compound & symmetry & system & functional & remark & result \\
\hline
In$_{2}$Pt & Fm$\bar{3}$m & - & DFT (LDA) & - & frequency of the lowest Γ-point optical mode (negative values denote imaginary frequencies) 143.7 cm⁻¹ \\
Ga$_{6}$P$_{2}$As$_{3}$Sb & P3m1 & in the unit cell of Al$_{6}$P$_{2}$As$_{3}$Sb & HISS & - & calculated direct gap E$_{g}$,dir 0.572 eV \\
ordered Ga$_{0.5}$Al$_{0.5}$P$_{0.5}$Sb$_{0.5}$ & Pmm2 & +3% biaxial (010) strain at constant perpendicular cell length & SCAN0 & - & calculated direct gap E$_{g}$,dir 1.476 eV \\
In$_{3}$AlP$_{3}$Bi & R3m & - & HISS & - & calculated direct gap E$_{g}$,dir 0.834 eV \\
MoZrSe$_{3}$Te & P3m1 & P = 2 GPa & hybrid DFT (HSE06) & - & electronic density of states near the Fermi level (within about 0.2 eV) 0.292 states/eV per atom \\
Ru$_{2}$VTiSi$_{4}$ & P4/mmm & in the unit cell of TiVNi$_{2}$Si$_{4}$ & hybrid DFT (HSE06) & - & calculated band gap 0.00 eV \\
Sn$_{3}$V$_{2}$S$_{7}$Se$_{3}$ & P3m1 & - & HSE06+D3(BJ) & - & volume 20.7 Å3/atom \\
LiTaO2 & P63/mmc & - & DFT (LDA) & - & volume 9.2 Å3/atom \\
Heusler MnCo2Si & Fm-3m & +1.5% biaxial strain in the (110) plane & DFT (r2SCAN) & - & theoretical density 7.511 g cm⁻³; average distance from each atom to its closest neighbor 2.412 Å; shortest bond length from Co to its first coordination sphere 2.410 Å; longest Co bond length in the first coordination shell 2.459 Å; perpendicular strain ε$_{⊥}$ along the (110) normal -0.973 % \\
MgLiNaS$_{2}$ & P3m1 & - & DFT (PBEsol) & doubtful; without LO-TO splitting & highest optical phonon frequency at Γ 407 cm⁻¹ \\
HgLi$_{2}$SiSe$_{2}$Te$_{2}$ & Fmm2 & under +3.6% shear between [010] and [100] & DFT (PBEsol) & - & frequency of the lowest Γ-point optical mode (negative values denote imaginary frequencies) 25.03 cm⁻¹ \\
AlCuRu$_{2}$ & P4mm & - & DFT (PBEsol) & - & direction-averaged resistivity scaling figure of merit (ρ$_{0λ}$) 20.01 10⁻¹⁶ Ω m²; in-plane ρλ product 17.64 10⁻¹⁶ Ω m²; ρ$_{0λ}$ along c 27.41 10⁻¹⁶ Ω m²; Poisson's ratio from the Hill-averaged bulk and shear moduli 0.292; speed of sound (longitudinal, polycrystalline) 6.222 km s⁻¹; polycrystalline shear wave velocity 3.371 km s⁻¹ \\
Rh$_{2}$Pt & Cmcm & - & hybrid DFT (HSE06) & - & calculated band gap 0.00 eV \\
HgSnBaO$_{2}$Cl$_{2}$ & Cm & - & DFT (PBEsol) & - & electron band mass 0.97 m_0 \\
AgPdSrBa & Amm2 & - & DFT (r2SCAN) & - & EPC constant λ 0.184; 300 K electron mean free path 12.99 nm \\
CuPt & P4/nmm & - & optB88-vdW & - & ΔH$_{f}$ -0.10 eV atom⁻¹ \\
NiLaGe & P$\bar{6}$m2 & - & PET-OMat-S (machine-learned potential) & without LO-TO splitting & highest optical phonon frequency at Γ 227 cm⁻¹ \\
Li2HgSnSeTe3 & Cm & - & PET-OMat-S (machine-learned potential) & - & frequency of the lowest Γ-point optical mode (negative values denote imaginary frequencies) 30.68 cm⁻¹ \\
Rb$_{2}$TeI$_{6}$ (rubidium hexaiodotellurate) & Fm$\bar{3}$m & - & AM05 & - & ΔH$_{f}$ -1.03 eV atom⁻¹ \\
AuCs$_{3}$Br$_{2}$ & I4/mmm & - & DD-RSH-CAM & - & calculated band gap 4.59 eV \\
BaSrTe2O8 & R-3 & - & HISS+SOC & - & C$_{13}$ 31.35 GPa; C$_{33}$ 37.28 GPa; C$_{44}$ 28.71 GPa; Poisson's ratio from the Hill-averaged bulk and shear moduli 0.357; speed of sound (longitudinal, polycrystalline) 3.315 km s⁻¹; polycrystalline shear wave velocity 1.564 km s⁻¹ \\
MnCo2Pd & P4mm & at 6 GPa & AM05 & - & magnetic moment per atom 1.80 μ_B/atom \\
ordered Cd$_{2}$Si$_{0.5}$Ge$_{0.5}$O$_{4}$ & F$\bar{4}$3m & - & DFT (LDA) & - & birefringence (n$_{e}$ − n$_{o}$) 0.000 \\
Ba2SbH & P4/nmm & - & WC & - & ΔH$_{f}$ -1.06 eV atom⁻¹ \\